clean β-Si3N4(0001) surface, surface N atom (bonded to 2 Si, and to Zr of the adsorbate; 0.2 Å below the adsorbate-free surface's top heavy atom; one of 3 alike) beside intact adsorbed Zr(NEtMe)4, adsorption density 0.67 nm⁻²
functional: PBEsol ΔSCF on r²SCAN+rVV10 geometries
remark: its lab check passed, but had no case like this; the surface is metastable, as it has a lower form; partly dissociated, with a bond stretched by over 18%
EB(N 1s) (adsorbate-free surface E_vac = 0, calibrated to one experimental line): 402.10 eV
N 1s binding energy shift relative to the substrate peak: -0.71 eV

pristine TiN (100) facet, surface N atom (bonded to 5 Ti, and to Si of the adsorbate; 0.1 Å above the adsorbate-free surface's top heavy atom) beside intact adsorbed SiH3Cl, adsorption density 0.86 nm⁻²
functional: PBEsol ΔSCF on r²SCAN+rVV10 geometries
remark: its lab check passed, but had no case like this; at best metastable, as a reacted form is lower
binding energy of the N 1s photoemission line (zero at the Fermi level, calibrated using one measured line): 397.44 eV
N 1s binding energy shift relative to the substrate peak: 0.00 eV